{"formula": "cubic BaTiO3", "sg": "Pm-3m, cubic", "xc": "DFT-PBE", "electron effective mass [m_e]": 0.61, "experiment": "BaTiO3 (P4mm): electron mass = 6.5 m_e"}
{"formula": "As2Te3", "case": "atomically thin sheet, in-plane strain: +2.4%, biaxial", "xc": "DFT-r2SCAN", "electron effective mass [m_e]": 0.12}